Computed values

Compound	System	Theory	Energy of the S = 1/2 state relative to the S = 3/2 state [kJ/mol]	Energy of the S = 5/2 state relative to the S = 3/2 state [kJ/mol]
gaseous Cr(hfac)3	from the crystal with space group P21/c, 4 formula units per primitive cell	r²SCAN on an unrelaxed geometry taken from a crystal	104	271
gaseous Co(hmds)(tmeda)(C4H14NSi2) (C4H14NSi2 has SMILES C[SiH](C)[N-][SiH](C)C)	from the crystal with space group P21, 2 formula units per primitive cell	r²SCAN on an unrelaxed geometry taken from a crystal	75	353
gaseous Co(tBu-amd)2	from the crystal with space group Aea2, 2 formula units per primitive cell	r²SCAN on an unrelaxed geometry taken from a crystal	80	320